At the PBEsol level, 4H-silicon carbide in #186 (initial symmetry P63mc, configuration 2) shows an energy relative to the R3m phase of -0.39 meV atom⁻¹.